PBE0@PBE gives a (101̄0) slab of gallium(III) antimonide (GaSb) (≈8-Å-thick layer) an electron affinity (EA) of 3.42 eV.

PBE+D3(BJ) predicts that neutral interstitial Cu in HfSSe [P3m1] (27-atom cell, chemical potentials of the pure elements) has an E_form of 0.47 eV.

r2SCAN+D3(BJ)-ATM gives strontium dichloride (SrCl₂) [Pnnm] a computed minimum direct band gap of 6.105 eV. As measured, SrCl2 (Fm-3m) has a band gap of 7.5 eV.

rVV10 gives PtMo₃Te₂Se₆ [Pm] an avg. distance from Te to its 3 NNs of 2.808 Å and an avg. distance from Se to its 3 NNs of 2.587 Å.

DFT-PBEsol predicts that a (101̄0)-oriented PtCuSn₂ surface [P3̄m1] (slab thickness = 14.2 Å) has a density of states within about 0.2 eV of the Fermi energy of 0.404 states/eV per atom.

DFT-PBEsol gives Ta at the Zr position in ZrVN₂ [P3̄m1] ((0001) biaxial strain ε∥ = -4.5% (ordered-cell indexing), 1 of 9 sublattice sites) a cell parameter a of 2.804 Å, a c of 5.655 Å, an average bond length at the dopant site (6 nearest neighbors) of 2.237 Å and a ΔV/V (per-atom volumes) of -0.255 %.

rVV10 predicts that Bi at the Te position in MoSeTe [P6̄m2] (on 1 of 8 sublattice sites) has a ΔE_sub of 1.22 eV.

DFT (r2SCAN) predicts that the neutral Hg self-interstitial in KHg₂ [Imma] (24-atom host supercell) has a largest displacement of a host atom of 0.465 Å.

PET-MAD-S 1.6+D3(BJ) (machine-learned potential) gives AlB₃N₂P₂ [P2₁/m] a Hill shear modulus of 30.73 GPa, a polycrystalline Young's modulus (Hill) of 77.08 GPa, a Γ-point frequency of the computational cell's topmost phonon branch of 1201 1/cm and a VRH Poisson's ratio of 0.254.

PBE+D3(BJ) predicts that WHf₃S₅Se₃ [Pm] has a theoretical density of 7.267 g/cm^3, an average nearest-neighbor distance ⟨dNN⟩ of 2.526 Å, a cell parameter a of 6.033 Å, a unit cell dimension b of 3.447 Å, a c of 12.27 Å and an interaxial angle β in the conventional cell of 91.29 °.

WC predicts that Si₄Ge₃C [P4̄3m] (remark: doubtful: it includes the strain energy of another functional's geometry) has an energy of mixing ΔE_mix (reference states: SiGe and SiC, both in space group F4̄3m) of 253.4 meV atom⁻¹.

PBE0@PBE gives ordered Sn₀.₅Si₀.₅O₂ [Cmmm] a computed band gap Eg of 4.76 eV.

DFT-PBEsol predicts that Pt₃PdSi₄ [Pm] has a cell parameter a of 5.556 Å, a unit cell dimension b of 3.590 Å and a c of 5.939 Å.

DFT-PBE predicts that the (010) surface of NbWMo [Fmm2] (9.0 Å film) (remark: doubtful: it includes the strain energy of another functional's geometry) has a surface formation energy of 2.80 J m-2.

PW91 predicts that a 2D sheet of germanium(II) sulfide (GeS) has an IP of 5.13 eV.

r2SCAN+D3(BJ) predicts that a 2D sheet of 10H-plumbous iodide (2 monolayers) has an electron affinity (EA) of 3.74 eV.